Computed values

Formula, Symmetry, System, Theory, Remark, Result
Cu(111) (clean surface), -, "N atom (bonded to C and Mo) of intact adsorbed Mo(NtBu)2(NMe2)2, adsorption density 0.67 nm⁻²", RPBE ΔSCF on r2SCAN+rVV10 geometries, "its lab check passed, but had no case like this; a charge-transfer final state, so the main line may lie higher", "N 1s BE (vs. E_F, one-point calibration to experiment) 397.25 eV"
zinc-blende ZnS, F-43m, Ge on S's site, r2SCAN meta-GGA, this charge state isn't settled, Bader charge of the Ge atom in charge state +4 0.86 e; Bader charge of the Ge atom in charge state +1 -0.16 e; Bader charge of the Ge atom in charge state 0 -0.34 e; Bader charge of the Ge atom in charge state -2 -0.57 e
reaction Al(CH3CH(CH2)CH3)F2* → Al(CH3CH(CH2)CH3)F* + F* on Al-terminated D023-ZrAl3(110), -, -, harmonic transition-state theory on r2SCAN+rVV10//rev-vdW-DF2, the same calculation in rev-vdW-DF2 missed its lab check on barriers, "log10 k_fwd (s⁻¹) at 200 °C 7.1; log10 k_fwd (s⁻¹) at 300 °C 8.1; log10 k_fwd (s⁻¹) at 400 °C 8.9; log10(k_rev/s⁻¹) at 300 °C, per site at unit coverages 10.5; log10 of the reaction probability per gas-surface collision at 300 °C 0.0"
HfZrO4, Pc, "Ta on Hf's site next to a vacancy of O, an ordered alloy, in its lowest form at each charge", r2SCAN meta-GGA, not checked against measurements, Ω_rel at q = 0 -3.8 Å³
reaction Hf(NH2)Cp2* → HfCp2(NH)* + H* on Hf/N-terminated HfN(100), -, -, harmonic transition-state theory on RPBE//rev-vdW-DF2, "an adsorbate's ring lies on the surface, and has nearly left its metal", "log10(k_rev/s⁻¹) at 300 °C, per site at unit coverages -2.3"
tantalum nitride (TaN), P-62m, "palladium diffusing by the vacancy mechanism, replacing tantalum, with a tantalum-site vacancy as its partner", optB86b-vdW on r2SCAN geometries, the same calculation in r2SCAN missed its lab check; may not be converged with the cell's size, activation energy for diffusion with a frozen-in vacancy concentration 3.69 eV
4H-silicon carbide, -, "(N_C–C_Si) defect complex, 4H polytype, charge 0, Cs symmetry, local vibrational mode: the highest of 3, mostly of atoms other than the defect's C and N, in a phonon gap", PBEsol at r2SCAN's lattice, "its lab check passed, but had no case like this", wave number within the harmonic approximation 700 cm^-1
O2 adsorbed on α-quartz SiO2(10-10) with 7.6 vicinal silanol groups per square nanometre, -, "non-dissociative adsorption, θ = 0.76 nm⁻²", r2SCAN+rVV10, -, minimum non-bonding separation of adsorbate O from surface H 2.62 angstrom; largest-magnitude change in O-O bond length on adsorption (signed) 0.000 angstrom